Simulation summary

At the revTPSS level, W substituting for Ti in Ti2AlC MAX phase (P63/mmc) (1 in 16) (remark: doubtful: it includes the strain energy of another functional's geometry) shows an energy of substitution of 0.7 eV.

According to DFT (PBEsol), P incorporated on the C sublattice (P$_\text{C}$) in Ti$_{3}$AlC$_{2}$ MAX phase (1 in 16) has an energy of substitution of 1.0 eV.